Simulation summary

r²SCAN-L gives a neutral Mg vacancy (site 2 of 2) in CaMg6Y [P-6m2] (48-atom cell) a density of states within about 0.4 eV of the Fermi energy of 0.693 states/eV per atom.
r2SCAN meta-GGA predicts that a neutral Ca vacancy in Ca3ZnAl3Ge2 [P-62m] (27-atom cell) has a density of states within about 0.4 eV of the Fermi energy of 0.239 states/eV per atom.
r²SCAN-L gives TaMoN [P4/nmm] a density of states within about 0.4 eV of the Fermi energy of 0.276 states/eV per atom.
MS1 gives ZrTiIr2Co2Zn2 [P-4m2] (remark: doubtful: the average over energy may be far from the value at the Fermi level itself, and can even change the other way) a density of states within about 0.4 eV of the Fermi energy of 0.304 states/eV per atom.
r2SCAN meta-GGA gives Sc7Sn2Te2 [Imm2] a density of states within about 0.4 eV of the Fermi energy of 0.988 states/eV per atom.
r²SCAN+D3(BJ)-ATM predicts that an As_Sn center in Cr3Si-type Mo3Sn (25% As doping) has a density of states within about 0.4 eV of the Fermi energy of 0.515 states/eV per atom.
optB88-vdW predicts that a Pt_Cu center (site 1 of 3) in La2NiCu3Si4 [P-4m2] (on 1 of 9 sublattice sites) has a density of states within about 0.4 eV of the Fermi energy of 0.364 states/eV per atom.
DFT-LDA predicts that Al2Se2Te [Immm] has a density of states within about 0.4 eV of the Fermi energy of 0.374 states/eV per atom.
SG4 predicts that an Ag_Au center in PtAuGa2 [P-3m1] (on 1 of 9 sublattice sites) has a density of states within about 0.4 eV of the Fermi energy of 0.367 states/eV per atom.
DFT (PBEsol) predicts that a H_i^0 center in Ba2WInO6 [Fm-3m] (simulation box of 30 atoms) has a density of states within about 0.4 eV of the Fermi energy of 0.502 states/eV per atom.
HISS predicts that LaIrPdAs2 [P4/nmm] has a density of states within about 0.4 eV of the Fermi energy of 0.303 states/eV per atom.
r²SCAN+rVV10 predicts that CuHfP2 [P4/nmm] has a density of states within about 0.4 eV of the Fermi energy of 0.257 states/eV per atom.
optB88-vdW gives WC-type RuB a density of states within about 0.4 eV of the Fermi energy of 0.312 states/eV per atom.
HSE06 hybrid DFT gives a Si_Al center in RuNiGaAl [Pmmm] (on 1 of 8 sublattice sites) a density of states within about 0.4 eV of the Fermi energy of 0.220 states/eV per atom.
SG4 gives a Sc_Y center (10-fold site) in Y3Pd2 [R-3] (on 1 of 18 sublattice sites) a density of states within about 0.4 eV of the Fermi energy of 1.020 states/eV per atom.
OFR2 gives N substituting for C in Ta2AlC MAX phase [P63/mmc] (1 in 8) a density of states within about 0.4 eV of the Fermi energy of 0.326 states/eV per atom.
r2SCAN meta-GGA gives a Pd_Ir center in ScIr2In [P4/mmm] (on 1 of 16 sublattice sites) a density of states within about 0.4 eV of the Fermi energy of 0.241 states/eV per atom.
r²SCAN+SOC gives an In_Ga center in LaPdGa [P-6m2] (on 1 of 12 sublattice sites) a density of states within about 0.4 eV of the Fermi energy of 0.709 states/eV per atom.
HSE06 hybrid DFT predicts that Y2Zn2Pb [P4/mbm] has a density of states within about 0.4 eV of the Fermi energy of 0.378 states/eV per atom.
TASK gives a neutral vanadium-on-Mo antisite defect (next to 8 Mo) in VMo8 [I4/mmm] (simulation box of 27 atoms) a density of states within about 0.4 eV of the Fermi energy of 0.554 states/eV per atom.
DFT (PBEsol) gives a neutral Ru vacancy in TiNbWRu [Pmmm] (32-atom cell) a density of states within about 0.4 eV of the Fermi energy of 0.720 states/eV per atom.
HSE06 hybrid DFT predicts that Co6Mg3AlSi2 [Immm] has a density of states within about 0.4 eV of the Fermi energy of 0.138 states/eV per atom, a VRH shear modulus G of 132.9 GPa, a polycrystalline Young's modulus (Hill) of 319.4 GPa, a largest normal-mode wavenumber at the simulation cell's Brillouin-zone center of 421.6 cm^-1, a ν_VRH of 0.202 and a longitudinal wave speed c_L in a polycrystal of 7.558 km/s.
DFT (PBEsol) predicts that Hf2ScRu4In [P2/m] has a density of states within about 0.4 eV of the Fermi energy of 0.626 states/eV per atom, a VRH shear modulus G of 87.92 GPa, a polycrystalline Young's modulus (Hill) of 229.0 GPa, a largest normal-mode wavenumber at the simulation cell's Brillouin-zone center of 260.9 cm^-1, an E_mix (ref. Hf3Ru4In and Sc3Ru4In, both R-3m) of -15.69 meV per atom and a ν_VRH of 0.302.
HSEsol gives a Hf_Ti center in TiPtNiZn [I-4m2] (on 1 of 8 sublattice sites) a density of states within about 0.4 eV of the Fermi energy of 0.228 states/eV per atom.
SOGGA gives a Sn_i^0 center in Nb4B2SnP [P-6m2] (simulation box of 32 atoms) a density of states within about 0.4 eV of the Fermi energy of 0.441 states/eV per atom.
DFT (PBEsol) predicts that a v_Ba^0 center (8-fold site) in Ba2AlTe4 [P2_1/m] (simulation box of 28 atoms) (remark: doubtful: the cells may differ in a second way, such as a distortion that only some of them made, so their differences needn't come from the stated change) has a density of states within about 0.4 eV of the Fermi energy of 0.479 states/eV per atom.
OFR2 predicts that YSi3 [I4/mmm] has a density of states within about 0.4 eV of the Fermi energy of 0.376 states/eV per atom.
r2SCAN meta-GGA gives a neutral Pt interstitial in La3Pt4Ge4 [Immm] (33-atom cell) a density of states within about 0.4 eV of the Fermi energy of 0.534 states/eV per atom.
DFT (PBEsol) predicts that a v_Cu^0 center in AuCu4In [F-43m] (simulation box of 24 atoms) has a density of states within about 0.4 eV of the Fermi energy of 0.339 states/eV per atom.
rVV10 predicts that N substituting for Se in Ta2Se [P4/nmm] (1 in 8) has a density of states within about 0.4 eV of the Fermi energy of 0.525 states/eV per atom.
r²SCAN+rVV10+SOC gives a H_i^0 center in Ba3SrMg4 [P4/mmm] (simulation box of 32 atoms) a density of states within about 0.4 eV of the Fermi energy of 0.888 states/eV per atom.
HSE06 hybrid DFT predicts that SrMg2Sn2 [P4/nmm] has a density of states within about 0.4 eV of the Fermi energy of 0.188 states/eV per atom.